CdZn3Se2Te2 in Cm by revPBE0 -> calculated electronic band gap 2.23 eV
Pd3Sc2Mg in P4/mmm by PET-OMat-S (machine-learned potential) (remark: without LO-TO splitting) -> highest Γ-point phonon frequency 265 1/cm
AuPt3 in Cmmm by HSE06 (remark: doubtful) -> average Fermi velocity 5.254 10⁵ m/s
hafnium dioxide in Pca2_1 by PBEsol -> lowest zone-center optical phonon frequency (negative if imaginary) 120.0 1/cm
Al3ZnIn2 in P4/mmm by HSE06 -> E_f 0.15 eV per atom
Ga5AlN6 in Cmmm, +2% biaxial strain in the (001) plane by PBEsol (remark: without LO-TO splitting) -> highest Γ-point phonon frequency 619 1/cm
Pb2Rh in Fm-3m by PET-OMAD-S (machine-learned potential) -> E_f -0.02 eV per atom
Cr5Al4Si in P4/mmm by r²SCAN -> E_f -0.12 eV per atom
RbBaSb in P4/nmm by PET-OMat-S+D3(BJ) (machine-learned potential) -> lowest zone-center optical phonon frequency (negative if imaginary) 44.69 1/cm, average lattice thermal conductivity at 300 K 1.421 W m-1 K-1, phonon thermal conductivity κph in the plane normal to c at 300 K 1.549 W m-1 K-1, κph ∥ c at 300 K 1.164 W m-1 K-1, directionally averaged lattice thermal conductivity at 300 K without isotope scattering 1.424 W m-1 K-1
Nb3Te2 in I4/mmm, under biaxial strain of -1% in the (001) plane by rVV10 -> DOS near EF (about ±0.2 eV) 0.496 states/eV per atom, strain-induced change in total energy 3.459 meV atom⁻¹, mean biaxial stress (tension positive) -2.479 GPa
ZnSb2 in I4_122, lattice fixed to that of CdSb2 by HSE06 -> lowest zone-center optical phonon frequency (negative if imaginary) 39.15 1/cm
SrMg2Zr2O7 in Imm2, on the lattice of SrMg2Ti2O7 by AK13 -> mean electronic dielectric constant ε∞ 3.871, static refractive index n(0) averaged over directions 1.967
Cd4ZnS4Te in I-4 by HSE06 -> mean atomic volume 25.9 Å³ per atom
Sn2Ge3Si3 in Cmm2 by PBEsol -> lowest zone-center optical phonon frequency (negative if imaginary) 58.61 1/cm
RhBaO6I in P312, sheared by +4.5% between the [11-20] and [0001] axes by r²SCAN -> calculated minimum direct band gap 2.205 eV
indium(III) arsenate in Cmcm by r²SCAN -> average lattice thermal conductivity at 300 K 10.24 W m-1 K-1, directionally averaged lattice thermal conductivity at 300 K without isotope scattering 10.25 W m-1 K-1